Relaxed structures from a DFT study of an adlayer of CH3CH(CH2)CH3 on Al/Cu-terminated θ-CuAl2(101)

They can include metastable forms and reference structures, such as a clean host or a free molecule. Learned potentials proposed many of the starting structures, and made any amorphous part.

A slab (Al48C32Cu24H72), relaxed in rev-vdW-DF2 with the first 30 atoms held:
176
Lattice="12.0884 0 0 -3.0221 11.6434 0 0 0 25" pbc="T T F"
Al 3.979 2.763 6
Al 10.023 2.763 6
Al 0.957 6.644 6
Al 7.001 6.644 6
Al -2.065 10.525 6
Al 3.979 10.525 6
Cu 0 1.254 6.348
Cu 6.044 1.254 6.348
Cu 3.022 5.135 6.348
Cu 9.066 5.135 6.348
Cu 0 9.016 6.348
Cu 6.044 9.016 6.348
Al 0.957 3.626 6.696
Al 7.001 3.626 6.696
Al 3.979 7.507 6.696
Al 10.023 7.507 6.696
Al 0.957 11.388 6.696
Al 7.001 11.388 6.696
Al 2.065 1.235 7.896
Al 8.11 1.235 7.896
Al -0.957 5.116 7.896
Al 5.088 5.116 7.896
Al 2.065 8.997 7.896
Al 8.11 8.997 7.896
Cu 3.022 3.607 8.244
Cu 9.066 3.607 8.244
Cu 0 7.488 8.244
Cu 6.044 7.488 8.244
Cu 3.022 11.369 8.244
Cu 9.066 11.369 8.244
Al 8.038 5.924 8.55
Al 5.083 2.112 8.61
Al 11.071 2.082 8.607
Al 2.021 5.973 8.613
Al -1.036 9.814 8.604
Al 5.075 9.864 8.557
Al 9.979 7.411 9.641
Al 0.918 11.358 9.628
Al 0.926 3.592 9.71
Al 4.028 7.45 9.682
Al 7.044 11.362 9.722
Al 7.1 3.613 9.78
Cu 2.937 9.826 10.126
Cu 2.868 2.045 10.164
Cu 9.027 2.067 10.229
Cu 6.02 5.886 10.222
Cu -0.1 5.994 10.199
Cu 8.996 9.82 10.172
Al 6.95 0.456 10.391
Al 0.894 8.367 10.427
Al 3.897 4.34 10.461
Al 9.992 4.427 10.524
Al 7.121 8.078 10.547
Al 0.753 0.587 10.642
Al 5.101 9.649 11.366
Al 4.904 1.86 11.519
Al 1.97 5.888 11.551
Al -1.044 9.814 11.617
Cu 8.975 0.266 11.835
Cu 2.972 8.116 11.785
Cu 2.946 0.351 11.89
Al 10.957 2.085 11.924
Cu 5.894 4.097 11.878
Cu 0.086 4.311 11.906
Al 8.072 5.776 11.863
Cu 9.22 8.071 11.886
Al 7.419 2.209 12.347
Al 4.6 6.333 12.274
Al 7.658 10.212 12.322
Al 1.841 10.59 12.303
Al 1.791 2.618 12.51
Al -0.635 7.242 12.582
H -0.808 4.637 13.637
H 3.855 9.829 13.608
C 10.343 2.295 13.843
H 9.51 3.015 13.771
H 8.09 4.127 13.844
C 7.823 5.196 13.802
H 2.499 8.736 13.896
C 2.792 9.812 13.91
H 8.131 0.397 14.15
H 6.415 0.756 14.058
C 7.406 1.23 14.147
H 3.472 1.572 14.142
H 6.76 5.235 14.081
H 9.24 7.88 14.13
H 8.828 11.48 14.072
H 9.908 1.357 14.2
H 3.51 3.32 14.191
C 4.873 6.817 14.216
C 8.283 10.528 14.227
C 2.833 2.452 14.318
H 5.945 7.04 14.266
H 4.357 7.779 14.346
H 2.58 5.31 14.38
H 7.508 7.731 14.394
H 0.557 8.48 14.39
H 9.066 9.787 14.429
H 0.952 6.779 14.476
C 0.108 7.477 14.495
H 5.607 9.756 14.456
H 5.977 3.392 14.636
C -0.412 4.281 14.622
H 9.701 5.712 14.593
H 0.205 2.236 14.653
H 0.653 4.53 14.679
C -0.714 2.805 14.84
C 8.48 7.434 14.798
C 8.657 5.924 14.856
H 4.509 0.435 15.044
H 4.898 4.876 15.135
H 1.027 0.634 15.301
C 2.945 5.728 15.335
C 4.456 5.861 15.335
H 0.559 10.594 15.267
H 9.958 0.066 15.37
C 7.473 2.052 15.442
H 8.323 2.742 15.358
H -0.932 4.893 15.365
C 6.111 9.769 15.435
C 2.707 10.328 15.362
C 7.327 10.682 15.429
H 2.509 6.724 15.458
H 3.563 10.999 15.489
C 6.194 2.849 15.567
H -1.456 9.422 15.631
C 1.454 11.135 15.602
H 5.358 2.166 15.739
H -1.545 6.84 15.745
H 6.377 8.738 15.69
C 2.264 2.402 15.757
H 1.481 3.166 15.826
H 8.597 7.909 15.78
C -0.619 7.401 15.87
C 1.647 1.048 16.106
H 2.573 5.104 16.155
H 5.391 10.108 16.192
H 2.422 0.309 16.323
C 10.983 2.598 16.312
C 8.421 5.421 16.287
H 3.767 8.657 16.255
H 6.229 3.564 16.401
H 8.568 4.339 16.374
H 1.999 8.543 16.366
C -1.009 8.781 16.405
C 2.85 9.233 16.408
H 10.049 3.128 16.54
H 10.84 1.54 16.559
H 7.399 5.641 16.614
H 8.568 0.613 16.709
C 7.692 1.272 16.75
H 3.845 3.626 16.72
H 0.446 5.654 16.723
C 4.915 6.303 16.742
H 5.882 6.822 16.723
H 1.335 11.378 16.671
H -0.132 9.304 16.811
C 8.009 10.544 16.8
C 3.236 2.738 16.907
H 8.957 11.087 16.867
H 6.813 0.668 17.018
H 1.031 1.139 17.01
H -0.334 3.003 16.988
H 9.11 5.912 16.996
C 0.136 6.669 16.998
H 8.212 9.487 17.026
H 3.916 1.904 17.127
H 4.188 6.984 17.204
H -1.736 8.686 17.227
H 1.033 7.212 17.326
H 5.01 5.435 17.414
H 2.885 9.663 17.424
H 7.856 1.987 17.575
H 7.341 10.916 17.596
H 2.645 2.919 17.822
H -0.528 6.586 17.875

A slab (Al48C32Cu24H72), relaxed in rev-vdW-DF2 with the first 30 atoms held:
176
Lattice="12.0884 0 0 -3.0221 11.6434 0 0 0 25" pbc="T T F"
Al 3.979 2.763 6
Al 10.023 2.763 6
Al 0.957 6.644 6
Al 7.001 6.644 6
Al -2.065 10.525 6
Al 3.979 10.525 6
Cu 0 1.254 6.348
Cu 6.044 1.254 6.348
Cu 3.022 5.135 6.348
Cu 9.066 5.135 6.348
Cu 0 9.016 6.348
Cu 6.044 9.016 6.348
Al 0.957 3.626 6.696
Al 7.001 3.626 6.696
Al 3.979 7.507 6.696
Al 10.023 7.507 6.696
Al 0.957 11.388 6.696
Al 7.001 11.388 6.696
Al 2.065 1.235 7.896
Al 8.11 1.235 7.896
Al -0.957 5.116 7.896
Al 5.088 5.116 7.896
Al 2.065 8.997 7.896
Al 8.11 8.997 7.896
Cu 3.022 3.607 8.244
Cu 9.066 3.607 8.244
Cu 0 7.488 8.244
Cu 6.044 7.488 8.244
Cu 3.022 11.369 8.244
Cu 9.066 11.369 8.244
Al 5.081 2.11 8.603
Al 11.069 2.082 8.608
Al 8.036 5.923 8.566
Al 2.019 5.977 8.606
Al -1.042 9.808 8.592
Al 5.076 9.858 8.591
Al 9.984 7.421 9.629
Al 0.912 11.339 9.621
Al 0.938 3.587 9.676
Al 4.019 7.457 9.693
Al 7.052 11.37 9.732
Al 7.094 3.606 9.786
Cu 2.873 2.025 10.144
Cu 2.923 9.83 10.135
Cu 9.018 2.067 10.237
Cu 6.007 5.87 10.226
Cu -0.112 5.981 10.193
Cu 8.982 9.789 10.154
Al 6.958 0.466 10.385
Al 0.887 8.349 10.449
Al 3.884 4.33 10.461
Al 7.063 8.069 10.529
Al 0.762 0.542 10.624
Al 9.967 4.438 10.558
Al 4.9 1.849 11.492
Al 1.967 5.902 11.523
Al 5.033 9.635 11.458
Al -1.078 9.756 11.613
Cu 8.959 0.257 11.838
Cu 2.967 8.154 11.829
Cu 2.953 0.295 11.86
Al 10.962 2.048 11.9
Cu 5.882 4.087 11.885
Cu 0.09 4.266 11.867
Cu 9.132 8.03 11.876
Al 8.025 5.754 11.964
Al 4.574 6.329 12.261
Al 7.595 10.142 12.26
Al 7.377 2.187 12.393
Al 1.791 2.566 12.431
Al 1.925 10.625 12.357
Al -0.779 7.125 12.493
H -0.692 4.399 13.697
C 10.329 2.077 13.825
H 9.498 2.799 13.825
H 8.202 3.991 13.824
C 7.822 5.026 13.874
H 3.71 1.665 13.988
H 2.694 8.776 13.958
H 8.968 11.149 14.011
H 8.032 0.369 14.15
H 9.899 1.115 14.119
C 8.297 10.28 14.139
H 6.333 0.811 14.163
C 7.351 1.236 14.206
C 2.908 2.399 14.193
H 3.406 3.385 14.162
H 6.78 4.939 14.211
C 4.88 6.674 14.217
H 0.968 7.69 14.203
H 7.879 7.673 14.168
C 2.186 9.747 14.169
H 2.485 5.33 14.309
H 0.533 6.03 14.331
H 5.964 6.824 14.267
C 0.1 7.031 14.321
H 8.971 9.428 14.291
H 1.13 9.481 14.338
H 4.428 7.664 14.389
H 5.505 9.89 14.386
H 0.236 2.032 14.493
H 9.671 5.844 14.472
C -0.473 4.017 14.721
C 11.396 2.525 14.815
H 5.894 3.272 14.921
C 8.659 5.784 14.91
H 0.553 4.296 14.981
H 4.739 4.685 15.027
H -1.243 9.303 15.035
C 8.15 7.19 15.119
H -0.493 11.633 15.128
H 0.858 0.495 15.222
C 2.869 5.675 15.284
C 4.386 5.695 15.285
C 6.064 9.724 15.324
C 7.37 10.499 15.349
H 3.725 10.778 15.265
H 7.087 11.559 15.313
H 4.624 0.493 15.405
H 8.365 2.721 15.367
H -1.149 4.562 15.387
H 2.478 6.685 15.446
H 6.219 8.649 15.427
C 7.544 2.011 15.519
C 2.765 10.301 15.483
C 2.296 2.112 15.576
H -1.574 6.833 15.64
H 8.892 7.818 15.621
C 1.842 0.652 15.668
H 1.419 2.754 15.67
C -0.595 7.307 15.67
C 6.285 2.796 15.83
H 7.264 7.17 15.764
C -0.825 8.792 15.917
H 2.456 5.025 16.069
H 3.676 8.427 16.125
C 1.848 11.332 16.107
H 5.509 2.128 16.2
H 0.121 9.283 16.169
H 5.433 10.042 16.163
C 11.164 2.183 16.296
H 9.159 4.124 16.287
C 8.757 5.14 16.302
H 0.91 10.876 16.437
H 11.209 1.11 16.502
C 3.026 9.212 16.522
H 8.885 0.637 16.588
H 10.189 2.55 16.636
H 6.449 3.567 16.594
H 1.789 0.309 16.714
C 7.946 1.177 16.744
H 3.672 3.424 16.702
C 4.904 6.008 16.698
C 8.035 10.277 16.719
C 3.127 2.482 16.823
H 7.767 5.099 16.774
H 0.203 5.608 16.829
H 5.998 5.961 16.75
H -1.509 8.956 16.763
H 9.025 10.744 16.79
H -0.163 2.67 16.93
C 0.095 6.698 16.905
H 2.088 8.748 16.856
H 8.151 9.206 16.937
H 5.329 0.135 16.999
H 7.179 0.445 17.023
H 9.401 5.744 16.963
H 4.6 7.009 17.033
H 3.845 1.707 17.108
H 1.093 7.118 17.081
H 4.506 5.284 17.427
H 3.516 9.637 17.415
H 7.401 10.698 17.517
H 8.088 1.845 17.611
H 2.437 2.6 17.675
H -0.512 6.909 17.802

A slab (Al48C32Cu24H72), relaxed in rev-vdW-DF2 with the first 30 atoms held:
176
Lattice="12.0884 0 0 -3.0221 11.6434 0 0 0 25" pbc="T T F"
Al 3.979 2.763 6
Al 10.023 2.763 6
Al 0.957 6.644 6
Al 7.001 6.644 6
Al -2.065 10.525 6
Al 3.979 10.525 6
Cu 0 1.254 6.348
Cu 6.044 1.254 6.348
Cu 3.022 5.135 6.348
Cu 9.066 5.135 6.348
Cu 0 9.016 6.348
Cu 6.044 9.016 6.348
Al 0.957 3.626 6.696
Al 7.001 3.626 6.696
Al 3.979 7.507 6.696
Al 10.023 7.507 6.696
Al 0.957 11.388 6.696
Al 7.001 11.388 6.696
Al 2.065 1.235 7.896
Al 8.11 1.235 7.896
Al -0.957 5.116 7.896
Al 5.088 5.116 7.896
Al 2.065 8.997 7.896
Al 8.11 8.997 7.896
Cu 3.022 3.607 8.244
Cu 9.066 3.607 8.244
Cu 0 7.488 8.244
Cu 6.044 7.488 8.244
Cu 3.022 11.369 8.244
Cu 9.066 11.369 8.244
Al 8.035 5.923 8.546
Al 5.081 2.116 8.611
Al 11.076 2.086 8.606
Al 2.017 5.975 8.591
Al -1.037 9.814 8.603
Al 5.078 9.866 8.564
Al 9.972 7.415 9.628
Al 0.93 11.353 9.619
Al 0.928 3.597 9.715
Al 4.021 7.457 9.675
Al 7.055 11.351 9.726
Al 7.101 3.615 9.78
Cu 2.951 9.829 10.125
Cu 2.858 2.038 10.164
Cu 9.021 2.054 10.216
Cu 6.034 5.895 10.225
Cu -0.12 6.003 10.205
Cu 8.995 9.797 10.185
Al 6.93 0.467 10.397
Al 0.911 8.371 10.406
Al 3.89 4.342 10.471
Al 9.975 4.432 10.518
Al 0.756 0.542 10.618
Al 7.148 8.062 10.577
Al 5.102 9.627 11.39
Al 4.877 1.868 11.54
Al 1.99 5.928 11.467
Al -1.042 9.801 11.615
Cu 8.964 0.248 11.822
Cu 2.978 8.139 11.805
Cu 2.965 0.323 11.853
Al 10.946 2.061 11.876
Cu 5.894 4.111 11.867
Cu 0.1 4.303 11.888
Cu 9.27 8.039 11.91
Al 8.097 5.773 11.953
Al 7.393 2.213 12.338
Al 4.631 6.384 12.257
Al 1.799 10.511 12.315
Al 7.653 10.198 12.357
Al 1.651 2.455 12.499
Al -0.533 7.297 12.601
H 9.322 2.706 13.722
H 10.606 4.806 13.725
H 3.859 10.114 13.663
C 10.301 2.211 13.79
H 8.429 4.123 13.828
H 0.312 4.483 13.774
H 2.515 5.226 13.842
C 7.916 5.096 13.878
H 2.767 8.772 13.949
H 6.857 4.834 14.016
C 2.818 9.885 13.953
H 6.363 0.784 14.056
H 9.073 7.664 14.11
H 8.955 11.316 14.136
H 8.098 0.552 14.242
H 10.09 1.206 14.174
C 7.315 1.326 14.171
H 3.456 2.452 14.229
C 4.896 6.669 14.236
H 2.563 0.95 14.264
C -0.657 4.4 14.333
H 5.243 7.713 14.296
C 8.297 10.435 14.278
C 2.443 2.041 14.387
H 0.721 8.464 14.444
H 1.086 6.754 14.511
C 0.251 7.469 14.501
H 8.988 9.604 14.456
H 5.56 9.991 14.483
H 5.671 3.432 14.629
H 5.734 6.044 14.562
H 7.36 7.663 14.555
H 0.045 2.451 14.762
C 11.172 2.966 14.774
H 3.694 4.328 14.801
C 2.987 5.165 14.839
H 4.323 0.431 14.877
C 8.356 7.359 14.897
C 8.435 5.864 15.108
H 3.015 7.28 15.076
H 0.414 10.57 15.119
H -0.506 5.072 15.179
H 9.495 5.596 15.201
C 3.718 6.444 15.185
C 7.271 2.187 15.44
H 8.049 2.957 15.359
C 2.573 10.419 15.387
H 10.137 0.093 15.494
C 5.916 2.864 15.541
C 6.049 9.911 15.465
C 7.371 10.665 15.5
C 1.26 11.167 15.489
H 2.203 4.927 15.568
H -1.452 9.348 15.603
H 3.369 11.155 15.555
H 0.37 0.786 15.671
H 5.143 2.1 15.665
H -1.462 6.792 15.654
H 6.196 8.846 15.689
C 1.948 2.295 15.85
C -0.547 7.363 15.834
H 8.601 7.917 15.808
H 1.279 3.167 15.857
C 10.654 2.963 16.221
H 5.362 10.308 16.225
H 9.738 3.561 16.317
C 1.172 1.084 16.355
H 5.856 3.544 16.401
H 1.978 8.59 16.412
C -0.99 8.721 16.379
H 1.847 0.222 16.457
C 7.802 5.522 16.464
H 6.751 5.831 16.504
H 3.713 8.938 16.506
C 2.717 9.392 16.503
H 1.041 11.461 16.527
H 10.434 1.947 16.573
H 8.466 0.833 16.697
H 3.612 3.486 16.704
H 7.855 4.454 16.706
H 0.56 5.63 16.666
C 4.166 6.389 16.654
C 7.552 1.44 16.755
H -0.14 9.275 16.799
C 2.997 2.612 16.93
H -0.687 3.402 16.904
H 4.718 5.458 16.852
H 4.825 7.229 16.921
C 8.009 10.383 16.875
H 6.719 0.781 17.041
C 0.193 6.622 16.965
H 9.043 10.725 16.957
H 3.664 1.762 17.127
H 7.991 9.306 17.1
H -1.725 8.589 17.188
H 0.725 1.279 17.341
H 8.336 6.068 17.261
H 3.299 6.408 17.334
H 1.059 7.192 17.33
H 2.567 9.877 17.484
H 7.686 2.165 17.576
H 7.421 10.881 17.665
H -0.487 6.476 17.821
H 2.459 2.824 17.87

A slab (Al48C32Cu24H72), relaxed in rev-vdW-DF2 with the first 30 atoms held:
176
Lattice="12.0884 0 0 -3.0221 11.6434 0 0 0 25" pbc="T T F"
Al 3.979 2.763 6
Al 10.023 2.763 6
Al 0.957 6.644 6
Al 7.001 6.644 6
Al -2.065 10.525 6
Al 3.979 10.525 6
Cu 0 1.254 6.348
Cu 6.044 1.254 6.348
Cu 3.022 5.135 6.348
Cu 9.066 5.135 6.348
Cu 0 9.016 6.348
Cu 6.044 9.016 6.348
Al 0.957 3.626 6.696
Al 7.001 3.626 6.696
Al 3.979 7.507 6.696
Al 10.023 7.507 6.696
Al 0.957 11.388 6.696
Al 7.001 11.388 6.696
Al 2.065 1.235 7.896
Al 8.11 1.235 7.896
Al -0.957 5.116 7.896
Al 5.088 5.116 7.896
Al 2.065 8.997 7.896
Al 8.11 8.997 7.896
Cu 3.022 3.607 8.244
Cu 9.066 3.607 8.244
Cu 0 7.488 8.244
Cu 6.044 7.488 8.244
Cu 3.022 11.369 8.244
Cu 9.066 11.369 8.244
Al 5.082 2.109 8.61
Al 11.076 2.088 8.608
Al 8.037 5.921 8.552
Al 2.011 5.97 8.613
Al -1.032 9.818 8.596
Al 5.077 9.866 8.556
Al 9.978 7.426 9.62
Al 0.921 11.353 9.632
Al 0.927 3.593 9.723
Al 4.025 7.447 9.673
Al 7.051 11.363 9.72
Al 7.097 3.608 9.777
Cu 2.934 9.822 10.123
Cu 2.872 2.036 10.164
Cu 9.027 2.067 10.224
Cu 6.023 5.879 10.218
Cu -0.122 6.001 10.212
Cu 9.001 9.804 10.164
Al 6.952 0.453 10.395
Al 0.88 8.354 10.446
Al 3.893 4.331 10.464
Al 9.962 4.448 10.538
Al 7.118 8.068 10.542
Al 0.767 0.566 10.633
Al 5.101 9.645 11.359
Al 4.908 1.852 11.521
Al 1.959 5.886 11.548
Al -1.06 9.794 11.632
Cu 8.978 0.26 11.83
Cu 2.976 8.108 11.777
Cu 2.953 0.333 11.893
Al 10.969 2.074 11.886
Cu 5.898 4.096 11.88
Cu 0.068 4.318 11.913
Al 8.044 5.785 11.945
Cu 9.196 8.052 11.891
Al 4.601 6.327 12.25
Al 7.423 2.217 12.346
Al 7.663 10.197 12.297
Al 1.835 10.549 12.312
Al 1.786 2.612 12.487
Al -0.72 7.219 12.649
H -0.901 4.601 13.613
H 3.84 9.709 13.623
C 10.371 2.217 13.813
H 9.495 2.883 13.785
H 8.234 4.095 13.851
C 7.84 5.126 13.868
H 2.438 8.687 13.937
C 2.777 9.747 13.921
H 8.988 11.312 14.047
H 8.179 0.437 14.141
H 6.453 0.743 14.057
C 7.43 1.247 14.146
H 3.529 1.645 14.128
H 7.884 7.803 14.142
H 9.999 1.247 14.156
H 3.45 3.391 14.175
H 6.793 5.028 14.19
C 4.921 6.762 14.187
H 6.003 6.929 14.21
C 8.344 10.423 14.192
C 2.831 2.481 14.295
H 2.533 5.432 14.344
H 4.452 7.745 14.346
H 0.472 8.517 14.398
H 9.042 9.593 14.367
H 5.57 10.046 14.386
H 9.663 5.98 14.503
H 0.981 6.847 14.491
C 0.093 7.488 14.521
H 0.256 2.27 14.557
C -0.493 4.264 14.6
H 5.854 3.267 14.703
H 0.555 4.579 14.672
C -0.694 2.767 14.795
C 8.64 5.912 14.911
H 4.461 0.365 14.972
H 4.815 4.788 15.045
C 8.141 7.325 15.1
H 0.958 0.667 15.296
H -1.06 4.84 15.337
C 2.942 5.775 15.311
C 4.457 5.799 15.283
C 6.087 9.883 15.344
H 0.562 10.514 15.301
H 10.146 0.068 15.358
H 8.272 2.809 15.363
C 2.712 10.31 15.356
C 7.4 10.648 15.393
H 3.557 11 15.446
C 7.481 2.054 15.453
H 2.571 6.788 15.495
H 6.228 8.806 15.46
C 6.153 2.754 15.628
H 8.894 7.944 15.597
C 1.446 11.099 15.585
C 2.249 2.401 15.725
H 7.253 7.328 15.741
H -1.442 9.406 15.732
H 5.38 2.011 15.844
H 1.452 3.15 15.793
H -1.543 6.832 15.78
C -0.609 7.379 15.907
H 2.455 0.282 16.132
C 1.664 1.028 16.052
H 2.544 5.129 16.103
H 5.426 10.215 16.155
C 11.068 2.472 16.269
H 9.241 4.311 16.294
C 8.687 5.251 16.294
H 3.797 8.671 16.282
C 2.886 9.255 16.441
H 11.142 1.405 16.497
H 10.048 2.78 16.518
H 6.166 3.479 16.454
H 2.033 8.566 16.455
C -0.982 8.747 16.484
H 7.671 5.031 16.648
H 1.344 11.395 16.641
H 8.724 0.696 16.666
C 7.791 1.266 16.735
H 3.835 3.614 16.687
H 0.433 5.592 16.693
H 6.072 6.099 16.746
C 4.98 6.153 16.685
C 8.044 10.42 16.771
C 3.203 2.746 16.888
H -0.339 3.01 16.949
H -0.096 9.26 16.885
H 9.04 10.871 16.854
H 6.977 0.573 16.997
H 1.151 1.056 17.023
H 9.158 5.914 17.039
C 0.157 6.608 16.998
H 4.682 7.167 16.985
H 8.14 9.348 16.991
H 3.859 1.904 17.145
H 1.075 7.124 17.311
H -1.694 8.636 17.317
H 4.572 5.46 17.439
H 2.952 9.727 17.436
H 7.895 1.971 17.578
H 7.406 10.855 17.559
H 2.598 2.966 17.784
H -0.485 6.522 17.892

A slab (Al48C36Cu24H81), relaxed in rev-vdW-DF2 with the first 30 atoms held:
189
Lattice="12.0884 0 0 -3.0221 11.6434 0 0 0 25" pbc="T T F"
Al 3.979 2.763 6
Al 10.023 2.763 6
Al 0.957 6.644 6
Al 7.001 6.644 6
Al -2.065 10.525 6
Al 3.979 10.525 6
Cu 0 1.254 6.348
Cu 6.044 1.254 6.348
Cu 3.022 5.135 6.348
Cu 9.066 5.135 6.348
Cu 0 9.016 6.348
Cu 6.044 9.016 6.348
Al 0.957 3.626 6.696
Al 7.001 3.626 6.696
Al 3.979 7.507 6.696
Al 10.023 7.507 6.696
Al 0.957 11.388 6.696
Al 7.001 11.388 6.696
Al 2.065 1.235 7.896
Al 8.11 1.235 7.896
Al -0.957 5.116 7.896
Al 5.088 5.116 7.896
Al 2.065 8.997 7.896
Al 8.11 8.997 7.896
Cu 3.022 3.607 8.244
Cu 9.066 3.607 8.244
Cu 0 7.488 8.244
Cu 6.044 7.488 8.244
Cu 3.022 11.369 8.244
Cu 9.066 11.369 8.244
Al 5.087 9.85 8.534
Al 5.048 2.077 8.589
Al 11.069 2.094 8.588
Al 1.996 5.943 8.601
Al 8.107 5.967 8.576
Al -1.037 9.828 8.564
Al 3.994 7.416 9.633
Al 7.045 3.576 9.663
Al 10.002 7.479 9.719
Al 0.929 11.308 9.687
Al 7.075 11.344 9.717
Al 0.888 3.562 9.762
Cu 6.08 5.91 10.134
Cu 2.989 9.837 10.105
Cu 2.946 2.115 10.192
Cu -0.123 5.984 10.18
Al 7.093 0.544 10.328
Cu 9.052 2.098 10.261
Cu 9.054 9.858 10.27
Al 0.823 0.676 10.506
Al 4.06 4.443 10.497
Al 0.938 8.329 10.486
Al 7.251 8.078 10.591
Al 9.843 4.533 10.685
Al 5.133 9.648 11.308
Al 5.069 2.102 11.502
Al 2.056 5.909 11.503
Al -0.936 9.844 11.571
Al 11.037 2.143 11.817
Cu 3.084 8.103 11.767
Cu 9.091 0.233 11.854
Cu 3.154 0.462 11.857
Cu 6.307 4.309 11.914
Cu 0.11 4.402 11.942
Cu 9.21 8.155 12.056
Al 5.242 6.885 12.219
Al 2.488 11.062 12.214
Al 7.595 2.29 12.483
Al 2.192 3.085 12.516
Al -0.635 7.184 12.712
Al 8.399 5.921 12.767
Al 7.262 9.995 12.938
H -2.975 11.477 12.985
C -0.349 10.697 13.399
H 0.234 11.64 13.625
H 0.983 1.113 13.748
H 9.531 2.835 13.714
H 2.334 9.107 13.729
H 9.254 9.186 13.735
H 3.958 9.767 13.708
H 0.375 9.932 13.706
C 10.473 2.256 13.785
H 0.227 4.662 13.81
H 3.116 5.599 13.814
C 0.505 0.144 13.945
C 2.906 10.048 13.914
H 10.513 4.821 13.99
H 6.53 0.768 14.149
H 10.174 1.263 14.15
C 5.439 7.115 14.201
H 8.26 0.515 14.35
C 7.485 1.297 14.286
H 3.79 3.552 14.327
H 3.439 1.853 14.397
H 6.516 7.163 14.412
H 5.04 8.123 14.381
C -1.509 10.764 14.383
C 2.953 2.842 14.45
H 8.416 4.174 14.499
C -0.657 4.447 14.465
H 1.043 6.59 14.503
H 0.845 8.314 14.527
H 5.921 3.371 14.552
H 2.898 7.149 14.634
C 0.289 7.371 14.637
C -2.174 9.435 14.596
H 11.795 0.284 14.676
H 0.285 2.581 14.706
C 8.109 5.214 14.688
H -1.47 8.61 14.684
C -0.734 2.972 14.797
H 7.016 5.163 14.759
C 3.261 6.126 14.772
H 5.735 9.969 14.829
H 5.133 5.147 14.997
C 6.832 9.929 14.978
C 4.728 6.156 15.149
H 4.518 0.464 15.241
H 7.032 8.877 15.216
H -0.471 5.059 15.344
H 8.643 7.714 15.41
C 2.85 10.412 15.412
H -1.1 11.083 15.358
C 6.088 2.904 15.536
H 2.638 5.635 15.523
H 9.267 9.451 15.465
C 7.391 2.14 15.567
H 8.223 2.851 15.553
H 3.732 11.041 15.582
H 5.255 2.217 15.714
H 1.516 3.75 15.798
H 0.724 10.606 15.796
H 1.011 1.279 15.941
C 2.346 3.032 15.877
C 1.635 11.208 15.855
H 9.815 0.161 16.044
H 9.783 5.521 15.969
C 8.698 5.666 16.041
H -1.251 6.84 16.08
C -0.244 7.261 16.124
H 2.205 8.462 16.122
H 3.957 8.676 16.07
C 10.917 2.782 16.252
H 6.053 3.678 16.311
C 8.427 7.133 16.306
C 3.013 9.179 16.29
C 7.05 10.759 16.283
H 9.898 3.148 16.4
C 1.811 1.747 16.51
H 10.941 1.727 16.55
H -0.895 9.374 16.485
H -2.844 11.179 16.464
H 2.63 1.023 16.627
H 3.961 4.38 16.566
H 0.815 5.348 16.586
C 4.915 6.528 16.647
H 7.375 7.287 16.573
H 5.396 7.505 16.767
C 7.492 1.437 16.929
H -0.516 3.339 16.941
C 3.31 3.594 16.939
H 1.742 11.531 16.904
C 0.595 6.327 17.024
C -0.373 8.547 16.969
H 5.025 10.276 16.998
C 8.398 10.776 17.022
H 6.755 0.637 17.059
H 8.488 1.026 17.113
H 9.035 7.522 17.139
H 5.54 5.795 17.172
H 3.956 6.571 17.183
H 3.95 2.799 17.349
H 8.448 3.832 17.282
C 8.268 4.908 17.311
H 1.56 6.79 17.283
H 0.606 8.913 17.301
C 6.058 10.253 17.346
H 3.014 9.444 17.361
H 8.666 9.77 17.381
H 1.419 1.958 17.517
H 7.205 5.063 17.536
H 6.309 9.216 17.621
H 7.292 2.174 17.724
H 2.725 4.004 17.78
H -0.942 8.304 17.882
H 8.287 11.408 17.919
H 0.056 6.149 17.97
H 8.838 5.308 18.167
H 6.119 10.858 18.265
